Computed values

rubidium titanium telluride RbTiTe$_2$ (space group R-3m) by r²SCAN -> shear modulus 17 GPa, Young's modulus 44 GPa
iron molybdenum oxide Fe$_2$MoO$_4$ (space group C2/m) by r2SCAN+U (remark: the magnetic order is undecided) -> largest atomic moment 3.73 μB, magnetisation 0.15 T, lead of parallel spins over the best other order -205 meV per magnetic atom; vs lab value: Fe2MoO4 (inverse spinel, Fd-3m): saturation moment per atom = 0.0257 μB (0 K)
hafnium manganese aluminum boride Hf$_4$MnAlB$_4$ (space group P-6m2) by r²SCAN -> shear modulus 118 GPa, Young's modulus 279 GPa
CoRhZrTe₆ (space group P2₁/m) by r2SCAN+rVV10 (remark: the magnetic order is undecided) -> largest atomic moment 0.82 μB, magnetisation 0.02 T, size of the spin polarisation at Fermi level 39 %, lead of parallel spins over the best other order 0.0 meV per magnetic atom